- orthorhombic Ti₂Zn₃Ga₃ in Pmmm: r2SCAN field gradient Vzz (Ti) -0.20 ×10²¹ V/m², field gradient's asymmetry (Ti) 0.98, quadrupole coupling size (Ti) 1.20 MHz, highest NQR line (Ti) 0.230 MHz
- monoclinic RaNiAtO₆ in C2: r2SCAN+U field gradient Vzz (Ra) -35.2 ×10²¹ V/m², field gradient's asymmetry (Ra) 0.17, field gradient Vzz (Ni) -5.32 ×10²¹ V/m², field gradient's asymmetry (Ni) 0.28, quadrupole coupling size (Ni) 20.8 MHz, highest NQR line (Ni) 10.6 MHz
- Fe5AlSi4 in P4/mmm: r2SCAN field gradient Vzz (Al) 0.84 ×10²¹ V/m², field gradient's asymmetry (Al) 0.00, quadrupole coupling size (Al) 2.98 MHz, highest NQR line (Al) 0.893 MHz
- rhombohedral Ca₃YAl₈ in R3m: r2SCAN field gradient Vzz (Y) 0.31 ×10²¹ V/m², field gradient's asymmetry (Y) 0.00